Simulation summary

Task: estimate the r²SCAN result for Al2Ni2PtCoMn2 in P-4m2, #115.
Answer: density of states N(E) averaged over approximately E_F ± 0.4 eV 0.362 states/eV per atom, spin polarisation near the Fermi level -0.33 % and maximum local spin moment 3.556 μ_B

Task: estimate the HSE06+D3(BJ) result for MoReS3Se in Cm.
Answer: density of states N(E) averaged over approximately E_F ± 0.4 eV 0.327 states/eV per atom